Computed values

r²SCAN+U+rVV10 run on ilmenite-type sodium manganese trichloride (remark: the magnetic order is undecided) finished: maximum magnetic moment on an individual atom = 4.49 Bohr magnetons, magnetization = 0.00 T, energy by which FM order is favored over the best competing order = 0.0 meV per magnetic atom
PBEsol run on CoV4Te4 (I4/m) (remark: the magnetic order is undecided) finished: maximum magnetic moment on an individual atom = 0.43 Bohr magnetons, magnetization = 0.04 T, magnitude of the spin polarisation P at the Fermi energy = 22 %, energy by which FM order is favored over the best competing order = 1 meV per magnetic atom
HSE06 run on LiMnCrF6 (P42nm) finished: maximum magnetic moment on an individual atom = 4.26 Bohr magnetons, magnetization = 0.00 T, energy by which FM order is favored over the best competing order = -3 meV per magnetic atom [experimental value: LiMnCrF6 (phase not stated): saturation moment per atom = 0.456 μB (4.2 K)]
r²SCAN+U run on Li3MnNbO5 (P-1) finished: maximum magnetic moment on an individual atom = 4.16 Bohr magnetons, magnetization = 0.00 T, energy by which FM order is favored over the best competing order = -18 meV per magnetic atom
r²SCAN+U run on CoFO4S (C2/c) finished: maximum magnetic moment on an individual atom = 3.07 Bohr magnetons, magnetization = 0.00 T, energy by which FM order is favored over the best competing order = -60.2 meV per magnetic atom
r2SCAN run on Cs3Hg4F13 (I4/mmm) (remark: the magnetic order is undecided) finished: maximum magnetic moment on an individual atom = 0.27 Bohr magnetons, magnetization = 0.07 T, magnitude of the spin polarisation P at the Fermi energy = 35 %, energy by which FM order is favored over the best competing order = 0.0 meV per magnetic atom
r²SCAN+U run on K2O5V2 (P4/mmm) (remark: the magnetic order is undecided) finished: maximum magnetic moment on an individual atom = 0.85 Bohr magnetons, magnetization = 0.20 T, magnitude of the spin polarisation P at the Fermi energy = 100 %, energy by which FM order is favored over the best competing order = 1 meV per magnetic atom
r²SCAN+U run on Cs2FeScO4 (C2) finished: maximum magnetic moment on an individual atom = 3.70 Bohr magnetons, magnetization = 0.00 T, energy by which FM order is favored over the best competing order = -248 meV per magnetic atom
r2SCAN run on CaFe2O6Sr (R32) finished: maximum magnetic moment on an individual atom = 3.16 Bohr magnetons, magnetization = 0.83 T, magnitude of the spin polarisation P at the Fermi energy = 3 %, energy by which FM order is favored over the best competing order = 11 meV per magnetic atom
r²SCAN+rVV10 run on AlCrF7Tl (P-1) (remark: the magnetic order is undecided) finished: maximum magnetic moment on an individual atom = 2.36 Bohr magnetons, magnetization = 0.28 T, energy by which FM order is favored over the best competing order = 0.0 meV per magnetic atom
r2SCAN run on Ca2MnN4Ti (R-3m) (remark: the magnetic order is undecided) finished: maximum magnetic moment on an individual atom = 2.79 Bohr magnetons, magnetization = 0.39 T, energy by which FM order is favored over the best competing order = 0.0 meV per magnetic atom
r2SCAN run on HfCoNi2 (P63/mmc) (remark: the magnetic order is undecided) finished: maximum magnetic moment on an individual atom = 1.03 Bohr magnetons, magnetization = 0.19 T, magnitude of the spin polarisation P at the Fermi energy = 82 %, energy by which FM order is favored over the best competing order = 4 meV per magnetic atom
r²SCAN+U run on Zn4FeScO7 (P3m1) finished: maximum magnetic moment on an individual atom = 3.78 Bohr magnetons, energy by which FM order is favored over the best competing order = -234 meV per magnetic atom
PBEsol run on Cr4KO8 (I4/m) finished: maximum magnetic moment on an individual atom = 1.83 Bohr magnetons, magnetization = 0.76 T, magnitude of the spin polarisation P at the Fermi energy = 100 %, energy by which FM order is favored over the best competing order = 15 meV per magnetic atom [experimental value: saturation moment per atom = 0.68 μB]
r²SCAN+U+rVV10 run on Cl12Mn7 (P-3m1) (remark: the magnetic order is undecided) finished: maximum magnetic moment on an individual atom = 4.49 Bohr magnetons, magnetization = 0.41 T
r2SCAN run on Eu3LiN2 (P-6m2) finished: maximum magnetic moment on an individual atom = 6.53 Bohr magnetons, magnetization = 1.80 T, magnitude of the spin polarisation P at the Fermi energy = 89 %, energy by which FM order is favored over the best competing order = 12 meV per magnetic atom
PBE run on F4MgMn (Cmc2_1) finished: maximum magnetic moment on an individual atom = 4.21 Bohr magnetons, magnetization = 0.00 T, energy by which FM order is favored over the best competing order = -23 meV per magnetic atom
r2SCAN run on B4CeFe (Cmmm) finished: maximum magnetic moment on an individual atom = 1.87 Bohr magnetons, magnetization = 0.00 T, magnitude of the spin polarisation P at the Fermi energy = 0.0 %, energy by which FM order is favored over the best competing order = -6 meV per magnetic atom
r2SCAN run on CoNa3O4 (P-1) finished: maximum magnetic moment on an individual atom = 1.30 Bohr magnetons
r2SCAN run on Be2Cu2Eu3P4 (P-3m1) finished: maximum magnetic moment on an individual atom = 6.79 Bohr magnetons, magnetization = 1.22 T, magnitude of the spin polarisation P at the Fermi energy = 93 %, energy by which FM order is favored over the best competing order = 1 meV per magnetic atom
PBE run on Gd2CCl2 (P-3m1) finished: maximum magnetic moment on an individual atom = 6.88 Bohr magnetons, magnetization = 1.30 T, energy by which FM order is favored over the best competing order = 0.0 meV per magnetic atom
r²SCAN+U run on MnNaO6Pd2 (C2) (remark: the magnetic order is undecided) finished: maximum magnetic moment on an individual atom = 3.39 Bohr magnetons, magnetization = 0.35 T, energy by which FM order is favored over the best competing order = 0.0 meV per magnetic atom
r²SCAN+rVV10 run on Br3Eu4I5 (Pm) finished: maximum magnetic moment on an individual atom = 6.93 Bohr magnetons, magnetization = 0.82 T, energy by which FM order is favored over the best competing order = 1 meV per magnetic atom
r2SCAN run on B6GdSc2 (P6/mmm) finished: maximum magnetic moment on an individual atom = 7.12 Bohr magnetons, magnetization = 0.89 T, magnitude of the spin polarisation P at the Fermi energy = 0.0 %, energy by which FM order is favored over the best competing order = 0.0 meV per magnetic atom